{"formula": "monoclinic ZrO2", "sg": "P21/c", "case": "Al on Zr's site next to a vacancy of O, charge +2, spin 1/2, on the O site with 3 Zr at a mean 2.09 Å, about C1 symmetry, nucleus: Zr with 7 O at 2.04 to 2.28 Å, 4.73 Å from the atom with the most spin", "xc": "HSE06 hybrid DFT", "quadrupole coupling eQVzz/h of ⁹¹Zr [MHz]": -27.1, "field-gradient asymmetry η": 0.09, "net spin on the atom (in its Voronoi cell) [electrons]": 0.002, "net s spin on the atom (in its PAW sphere) [electrons]": 0.001, "net p spin on the atom (in its PAW sphere) [electrons]": 0.001, "net d spin on the atom (in its PAW sphere) [electrons]": 0.001}
{"formula": "HfZrO4", "sg": "Pc", "case": "Rh on Hf's site, polar orthorhombic phase, Hf and Zr in alternate (001) planes, charge 0, spin 1/2, about C1 symmetry, nucleus: Zr with 7 O at 2.08 to 2.30 Å, 3.65 Å from the atom with the most spin", "xc": "r2SCAN on HSE06 geometries", "remark": "not checked against measurements", "quadrupole coupling eQVzz/h of ⁹¹Zr [MHz]": 26.0}